Computed values

Crystal, Symmetry, System, Theory, Remark, Result, observed
PtAl2SrO6, R-3, -, MACE-MPA-0 (machine-learned potential), -, modulus of rigidity (Hill average) 51.16 GPa; VRH Young's modulus 133.3 GPa; elastic constant C11 277.8 GPa; elastic constant C12 102.7 GPa; elastic constant C13 43.80 GPa; elastic constant C33 148.9 GPa, -
MgHgPb2P4, I-4, on the lattice of MgHgSn2P4, r2SCAN meta-GGA, -, modulus of rigidity (Hill average) 25.21 GPa; VRH Young's modulus 67.77 GPa; elastic constant C11 93.21 GPa; elastic constant C12 63.19 GPa; elastic constant C13 62.47 GPa, -
GdRbSeS, P2/m, on the lattice of CsGdSeS, HSE06 hybrid DFT, -, modulus of rigidity (Hill average) 20.09 GPa; VRH Young's modulus 49.01 GPa; largest single-site spin moment (m_max) 7.028 μB; Voigt-Reuss-Hill Poisson ratio ν_VRH 0.220; longitudinal acoustic velocity (polycrystalline average) 3.475 km s⁻¹; transverse sound velocity vt of the polycrystalline aggregate 2.083 km s⁻¹, -
PdNi5, C2/m, -, MACE-MPA-0 (machine-learned potential), -, modulus of rigidity (Hill average) 85.24 GPa; VRH Young's modulus 224.1 GPa; Voigt-Reuss-Hill Poisson ratio ν_VRH 0.314; longitudinal acoustic velocity (polycrystalline average) 5.783 km s⁻¹; transverse sound velocity vt of the polycrystalline aggregate 3.010 km s⁻¹; Debye temperature from elastic constants 440.9 K, -
RhRuCa2O6, C2/m, -, PET-OMat-S (machine-learned potential), -, modulus of rigidity (Hill average) 73.22 GPa; VRH Young's modulus 189.5 GPa; Voigt-Reuss-Hill Poisson ratio ν_VRH 0.294; longitudinal acoustic velocity (polycrystalline average) 6.735 km s⁻¹; transverse sound velocity vt of the polycrystalline aggregate 3.637 km s⁻¹; Debye temperature from elastic constants 537.0 K, -
Hf2InYO7, Imma, -, SevenNet-l3i5 (machine-learned potential), -, modulus of rigidity (Hill average) 76.54 GPa; VRH Young's modulus 199.0 GPa; Voigt-Reuss-Hill Poisson ratio ν_VRH 0.300; longitudinal acoustic velocity (polycrystalline average) 5.875 km s⁻¹; transverse sound velocity vt of the polycrystalline aggregate 3.141 km s⁻¹; Debye temperature from elastic constants 443.2 K, -
CrFe3, P63/mmc, -, MACE-MPA-0 (machine-learned potential), -, modulus of rigidity (Hill average) 54.68 GPa; VRH Young's modulus 137.7 GPa; elastic constant C11 208.5 GPa; elastic constant C12 84.18 GPa; elastic constant C13 12.79 GPa; elastic constant C33 224.3 GPa, -
PdTl2S2, Cmc2_1, -, PET-OMat-S (machine-learned potential), -, modulus of rigidity (Hill average) 5.00 GPa; VRH Young's modulus 14.17 GPa; Voigt-Reuss-Hill Poisson ratio ν_VRH 0.416; longitudinal acoustic velocity (polycrystalline average) 2.154 km s⁻¹; transverse sound velocity vt of the polycrystalline aggregate 0.819 km s⁻¹; Debye temperature from elastic constants 93.61 K, -
VNbCs2S4, P-6m2, -, DFT (PBEsol), -, modulus of rigidity (Hill average) 46.85 GPa; VRH Young's modulus 116.0 GPa; elastic constant C11 133.4 GPa; elastic constant C12 47.95 GPa; elastic constant C13 32.36 GPa; elastic constant C33 171.3 GPa, -
TiV2Ge2, P4/mbm, -, PET-MAD-S 1.6 (machine-learned potential), -, modulus of rigidity (Hill average) 83.78 GPa; VRH Young's modulus 210.4 GPa; elastic constant C11 251.5 GPa; elastic constant C12 111.2 GPa; elastic constant C13 84.39 GPa; elastic constant C33 231.8 GPa, -
Pd4MoTi, C2/m, -, MACE-MPA-0 (machine-learned potential), -, modulus of rigidity (Hill average) 73.57 GPa; VRH Young's modulus 194.4 GPa; Voigt-Reuss-Hill Poisson ratio ν_VRH 0.322; longitudinal acoustic velocity (polycrystalline average) 5.211 km s⁻¹; transverse sound velocity vt of the polycrystalline aggregate 2.673 km s⁻¹; Debye temperature from elastic constants 359.0 K, -
MgCd7SeTe7, R3m, -, SevenNet-0 (machine-learned potential), -, modulus of rigidity (Hill average) 10.35 GPa; VRH Young's modulus 28.29 GPa; elastic constant C11 51.81 GPa; elastic constant C12 28.52 GPa; elastic constant C13 25.94 GPa; elastic constant C33 54.28 GPa, -
Zr2LaKO6, P4/mmm, -, DFT (PBEsol), -, modulus of rigidity (Hill average) 86.29 GPa; VRH Young's modulus 220.8 GPa; elastic constant C11 311.1 GPa; elastic constant C12 69.18 GPa; elastic constant C13 100.3 GPa, -
Al2SrP2, P6_3/mmc, -, PET-OMAD-S+D3(BJ) (machine-learned potential), -, modulus of rigidity (Hill average) 46.41 GPa; VRH Young's modulus 114.1 GPa; elastic constant C11 136.7 GPa; elastic constant C12 43.47 GPa; elastic constant C13 36.86 GPa; elastic constant C33 125.7 GPa, -
CuPt5Co4, P4/mmm, -, MACE-MPA-0 (machine-learned potential), -, modulus of rigidity (Hill average) 99.90 GPa; VRH Young's modulus 261.0 GPa; elastic constant C11 404.1 GPa; elastic constant C12 107.7 GPa; elastic constant C13 178.0 GPa; elastic constant C33 290.1 GPa, -
Ni2La3Ge2, Immm, -, PET-OMat-S (machine-learned potential), -, modulus of rigidity (Hill average) 19.14 GPa; VRH Young's modulus 52.15 GPa; Voigt-Reuss-Hill Poisson ratio ν_VRH 0.362; longitudinal acoustic velocity (polycrystalline average) 3.620 km s⁻¹; transverse sound velocity vt of the polycrystalline aggregate 1.682 km s⁻¹; Debye temperature from elastic constants 196.0 K, -
Hg6SSe2Te3, Pmm2, on the lattice of Cd6SSe2Te3, Stillinger-Weber (force field), -, modulus of rigidity (Hill average) 15.88 GPa; VRH Young's modulus 42.92 GPa; Voigt-Reuss-Hill Poisson ratio ν_VRH 0.351; longitudinal acoustic velocity (polycrystalline average) 2.916 km s⁻¹; transverse sound velocity vt of the polycrystalline aggregate 1.397 km s⁻¹; Debye temperature from elastic constants 150.2 K, -
BiIn3Te2, I4/mmm, -, MACE-MPA-0 (machine-learned potential), -, modulus of rigidity (Hill average) 14.87 GPa; VRH Young's modulus 39.46 GPa; elastic constant C11 55.02 GPa; elastic constant C12 38.32 GPa; elastic constant C13 18.95 GPa; elastic constant C33 78.41 GPa, -
BeCd5Te6, P3m1, -, PET-OMat-S (machine-learned potential), -, modulus of rigidity (Hill average) 13.28 GPa; VRH Young's modulus 35.55 GPa; elastic constant C11 52.31 GPa; elastic constant C12 29.93 GPa; elastic constant C13 24.05 GPa; elastic constant C33 70.30 GPa, -
AlGa6N3As4, Imm2, -, PET-MAD-S 1.6 (machine-learned potential), -, modulus of rigidity (Hill average) 56.63 GPa; VRH Young's modulus 143.5 GPa; Voigt-Reuss-Hill Poisson ratio ν_VRH 0.267; HV (empirical estimate) 8.550 GPa; longitudinal acoustic velocity (polycrystalline average) 5.728 km s⁻¹; transverse sound velocity vt of the polycrystalline aggregate 3.231 km s⁻¹, -
FeSi2, I4/mmm, -, r2SCAN meta-GGA, doubtful: the cell is unstable against strain in DFT, modulus of rigidity (Hill average) 80.74 GPa; VRH Young's modulus 206.4 GPa; Voigt-Reuss-Hill Poisson ratio ν_VRH 0.278; longitudinal acoustic velocity (polycrystalline average) 7.120 km s⁻¹; transverse sound velocity vt of the polycrystalline aggregate 3.948 km s⁻¹; Debye temperature from elastic constants 572.4 K, "FeSi2 (Cmce): Young's modulus = 205 GPa; FeSi2 (beta, Cmce): Debye temperature = 618 K (from Mössbauer f-factor, 300-850 K, Mössbauer spectroscopy)"
PtZrSSe3, Pm, -, BEEF-vdW, -, modulus of rigidity (Hill average) 12.38 GPa; VRH Young's modulus 30.83 GPa; Voigt-Reuss-Hill Poisson ratio ν_VRH 0.245, -
CaTiIrAl, F-43m, -, DFT (PBEsol), -, modulus of rigidity (Hill average) 51.23 GPa; VRH Young's modulus 136.0 GPa; elastic constant C11 195.4 GPa; elastic constant C12 99.75 GPa; elastic constant C44 53.64 GPa, -
AuIrZr2, Pmc2_1, -, PET-OMat-S (machine-learned potential), -, modulus of rigidity (Hill average) 51.03 GPa; VRH Young's modulus 136.9 GPa; Voigt-Reuss-Hill Poisson ratio ν_VRH 0.342; longitudinal acoustic velocity (polycrystalline average) 4.186 km s⁻¹; transverse sound velocity vt of the polycrystalline aggregate 2.053 km s⁻¹; Debye temperature from elastic constants 254.6 K, -
AlGa2PS3, Cm, -, MACE-MPA-0 (machine-learned potential), -, modulus of rigidity (Hill average) 26.11 GPa; VRH Young's modulus 66.87 GPa; Voigt-Reuss-Hill Poisson ratio ν_VRH 0.280; longitudinal acoustic velocity (polycrystalline average) 5.218 km s⁻¹; transverse sound velocity vt of the polycrystalline aggregate 2.883 km s⁻¹; Debye temperature from elastic constants 340.4 K, -
Ga3ZnAsTe4, P1, -, PET-OMAD-S (machine-learned potential), -, modulus of rigidity (Hill average) 23.70 GPa; VRH Young's modulus 58.58 GPa; Voigt-Reuss-Hill Poisson ratio ν_VRH 0.236; longitudinal acoustic velocity (polycrystalline average) 3.475 km s⁻¹; transverse sound velocity vt of the polycrystalline aggregate 2.043 km s⁻¹; Debye temperature from elastic constants 222.2 K, -
Ni5V, Cmmm, -, MEAM (force field), doubtful: it relaxed to a cell whose proportions differ from the given one's by over 8%, modulus of rigidity (Hill average) 115.0 GPa; VRH Young's modulus 288.6 GPa; Voigt-Reuss-Hill Poisson ratio ν_VRH 0.255; longitudinal acoustic velocity (polycrystalline average) 6.535 km s⁻¹; transverse sound velocity vt of the polycrystalline aggregate 3.748 km s⁻¹; Debye temperature from elastic constants 546.9 K, -
Ni3Ta, Pm-3m, on the lattice of TaRh3, PET-OMat-S (machine-learned potential), -, modulus of rigidity (Hill average) 26.67 GPa; VRH Young's modulus 72.20 GPa; elastic constant C11 112.0 GPa; elastic constant C12 67.12 GPa; elastic constant C44 29.96 GPa; Voigt-Reuss-Hill Poisson ratio ν_VRH 0.353, -
FeYB, P4/nmm, -, PET-OMat-S (machine-learned potential), -, modulus of rigidity (Hill average) 47.43 GPa; VRH Young's modulus 115.6 GPa; elastic constant C11 124.6 GPa; elastic constant C12 25.11 GPa; elastic constant C13 57.06 GPa; elastic constant C33 89.97 GPa, -
Cr3FeCo4, P21/m, -, PET-OMat-S (machine-learned potential), -, modulus of rigidity (Hill average) 124.6 GPa; VRH Young's modulus 309.9 GPa; highest Gamma-point phonon wavenumber of the calculated cell 317.2 1/cm; total energy with respect to the Fmm2-ordered phase -4.881 meV/atom; Voigt-Reuss-Hill Poisson ratio ν_VRH 0.243; longitudinal acoustic velocity (polycrystalline average) 6.487 km s⁻¹, -
V2TiC2, Immm, -, MACE-MPA-0 (machine-learned potential), -, modulus of rigidity (Hill average) 124.4 GPa; VRH Young's modulus 308.2 GPa; Voigt-Reuss-Hill Poisson ratio ν_VRH 0.239; longitudinal acoustic velocity (polycrystalline average) 8.359 km s⁻¹; transverse sound velocity vt of the polycrystalline aggregate 4.895 km s⁻¹; Debye temperature from elastic constants 724.0 K, -
GaRhSc, Pnma, -, MACE-MPA-0 (machine-learned potential), -, modulus of rigidity (Hill average) 28.49 GPa; VRH Young's modulus 78.79 GPa; Voigt-Reuss-Hill Poisson ratio ν_VRH 0.383; longitudinal acoustic velocity (polycrystalline average) 4.647 km s⁻¹; transverse sound velocity vt of the polycrystalline aggregate 2.025 km s⁻¹; Debye temperature from elastic constants 263.1 K, -